Computed values

Within DD-PBE0 on HSE06 geometries, a W(Hf)-Ca(Hf) pair in monoclinic HfO2 (charge +1, spin 1/2, about C1 symmetry, nucleus: O with 3 Hf at 2.04 to 2.19 Å, 2.8 Å from the atom with the most spin) (remark: this charge is never the stable one; the sign means little, as η is near 1) is found to have an eQV_zz/h at the ¹⁷O nucleus of -1.40 MHz.
Within r2SCAN on HSE06 geometries, a H(i)-Hf(Al) pair in θ-Al2O3 [No. 12] (charge -1, spin 1/2, on the Al site with 6 O at a mean 1.93 Å, about Cs symmetry, nucleus: O with 3 Al at 1.79 Å, 3.27 Å from the atom with the most spin) is found to have an eQV_zz/h at the ¹⁷O nucleus of 2.81 MHz and a site spin magnetisation (Voronoi-cell integration) of 0.011 electrons.